Calculated properties

According to SCAN, Ti2W7 (space group P-3m1) (+3.6% uniaxial strain along [1-100]) has a D(E) averaged from about 0.2 eV below to about 0.2 eV above E_F of 0.625 states/eV per atom. According to r2SCAN, NbV2C2 (space group R-3m) has a D(E) averaged from about 0.2 eV below to about 0.2 eV above E_F of 0.495 states/eV per atom. At the PBEsol level, Zr4RuSi4 (space group C2/m) (+3.6% shear strain between [010] and [001]) shows a D(E) averaged from about 0.2 eV below to about 0.2 eV above E_F of 0.484 states/eV per atom, an E_strain of 10.36 meV atom⁻¹ and a shear stress τ of 5.477 GPa. According to AM05, Ti2Ag5 (space group I4/mmm) has a D(E) averaged from about 0.2 eV below to about 0.2 eV above E_F of 0.445 states/eV per atom. At the rSCAN level, Ti2ZnGa (space group P4/mmm) shows a D(E) averaged from about 0.2 eV below to about 0.2 eV above E_F of 0.844 states/eV per atom and an average electron speed at the Fermi level of 2.690 10⁵ m/s. At the MS2 level, NbMo5 (space group P-3m1) shows a D(E) averaged from about 0.2 eV below to about 0.2 eV above E_F of 0.510 states/eV per atom. According to LDA, CuInSn6 (space group R-3) (-3.6% uniaxial strain along [1-100]) (remark: doubtful) has a D(E) averaged from about 0.2 eV below to about 0.2 eV above E_F of 0.420 states/eV per atom and an E_strain of -7.340 meV atom⁻¹. At the rev-vdW-DF2 level, Mn2SnPb3 (space group Fmm2) (+2.4% biaxial strain in the (001) plane) shows a D(E) averaged from about 0.2 eV below to about 0.2 eV above E_F of 0.828 states/eV per atom, a spin polarization near the Fermi level of -23.87 % and a highest spin magnetic moment among all atomic sites of 3.030 Bohr magnetons. According to PBEsol, V6CrGe (space group Pm-3) (+1.2% uniaxial strain along [001]) has a D(E) averaged from about 0.2 eV below to about 0.2 eV above E_F of 0.848 states/eV per atom, an E_strain of 1.578 meV atom⁻¹ and a uniaxial normal stress (compression negative) of 3.336 GPa. According to PBEsol, CoCuAl2 (space group P4/mmm) (on the lattice of RuCuAl2) has a D(E) averaged from about 0.2 eV below to about 0.2 eV above E_F of 0.384 states/eV per atom, an average electron speed at the Fermi level of 5.762 10⁵ m/s, a spin polarization near the Fermi level of -13.28 % and a highest spin magnetic moment among all atomic sites of 0.639 Bohr magnetons. According to HSE12s, TaAu6Sb (space group P4/mmm) has a D(E) averaged from about 0.2 eV below to about 0.2 eV above E_F of 0.578 states/eV per atom, a Voigt–Reuss–Hill shear modulus of 5.10 GPa, an E_VRH of 15.10 GPa, an elastic modulus C11 of 133.1 GPa, an elastic modulus C12 of 129.5 GPa and an elastic modulus C13 of 128.5 GPa. At the PBEsol+U level, GdCuO3 (space group R-3c) shows a D(E) averaged from about 0.2 eV below to about 0.2 eV above E_F of 0.251 states/eV per atom, a spin polarization near the Fermi level of -0.84 % and a highest spin magnetic moment among all atomic sites of 6.855 Bohr magnetons.